{"formula": "bcc Mo(211) roughened by a two-layer-high mound of about one monolayer of its own atoms", "case": "surface area per cell: 146 Å²", "xc": "r2SCAN", "remark": "not checked against measurements", "share of surface-reflected electrons that conserve k∥": 0.26, "interband share of electron reflection": 0.45}
{"formula": "amorphous InGaZnO4 of low density (4.75 g/cm³)", "case": "O atom (bonded to 2 In and 1 Ga; 3.78 Å from the defect) at interstitial H (charge -1; as H on metal; nearest metals In at 1.7 Å, Zn at 2.8 Å, Ga at 3.6 Å and Ga at 3.8 Å)", "xc": "LAK on r²SCAN geometries", "remark": "such values missed their lab check; a learned potential made the glass; usually not the lowest form at this charge", "nuclear quadrupole coupling constant C_Q of ¹⁷O [MHz]": 4.08}
{"formula": "the reaction Al(CH3)* + H* → Al* + CH4* on Al-terminated γ-TiAl(110)", "xc": "r²SCAN+rVV10//rev-vdW-DF2", "remark": "the same calculation in rev-vdW-DF2 missed its lab check; the slab's lower magnetic state isn't used", "E_a relative to separately adsorbed reactants [eV]": 2.38}
{"formula": "amorphous In-Ga-Zn oxide (In:Ga:Zn = 1:2:1)", "case": "Ga atom (bonded to 5 O; to 4 O without the defect; 2.21 Å from the defect) at interstitial H (charge -1; as H on metal; nearest metals Zn at 1.6 Å, In at 2.2 Å, Ga at 2.2 Å, Ga at 3.3 Å and Zn at 3.6 Å)", "xc": "r2SCAN", "remark": "such values missed their lab check; a learned potential made the glass; usually not the lowest form at this charge; includes a lasting rearrangement of the glass", "nuclear quadrupole coupling constant C_Q of ⁷¹Ga [MHz]": -22.5, "asymmetry parameter of the nuclear quadrupole interaction": 0.89}